First-principles data

DFT (PBEsol) predicts that perovskite BaTiO3 with 1 Ta for Ti and 1 N for O in 8 formula units (lowest arrangement found, stress-free, space group Cm, pseudocubic axes a ≤ b ≤ c) (remark: the same calculation in PBEsol on the r2SCAN+rVV10 structure missed its lab check) has a high-frequency dielectric constant along a of 6.04, a high-frequency relative permittivity ε$_{∞}$ in the b direction of 6.04 and an optical dielectric constant along the c axis of 6.24.

PBEsol on r²SCAN+rVV10 geometries predicts that Ruddlesden-Popper Sr4Zr3O10 ((001) film at +2% biaxial strain, space group P21/c, the ideal Ruddlesden-Popper cell's axes a ≤ b) (remark: this method missed its lab check; the Ruddlesden-Popper cell can't hold tilts that may lower it) has a high-frequency dielectric constant along a of 4.45, a high-frequency relative permittivity ε$_{∞}$ in the b direction of 4.45 and an optical dielectric constant along the c axis of 4.41.

DFT-LDA predicts that perovskite SrZrO$_{3}$ with 2 substitutional Er_Zr and 1 V_O in 8 formula units (lowest-energy configuration found, zero stress, space group Pm, pseudocubic axes with a ≤ b ≤ c) (remark: the same calculation in PBEsol on the r2SCAN+rVV10 structure missed its lab check) has a high-frequency dielectric constant along a of 4.51, a high-frequency relative permittivity ε$_{∞}$ in the b direction of 4.47 and an optical dielectric constant along the c axis of 4.47.

DFT-LDA predicts that Mg-substituted perovskite BaZrO$_{3}$ (1 Mg on Ba sites per 8 formula units) (stress-free, space group Amm2, pseudocubic axes a ≤ b ≤ c) (remark: the same calculation in PBEsol on the r2SCAN+rVV10 structure missed its lab check) has a high-frequency dielectric constant along a of 4.83, a high-frequency relative permittivity ε$_{∞}$ in the b direction of 4.82 and an optical dielectric constant along the c axis of 4.82.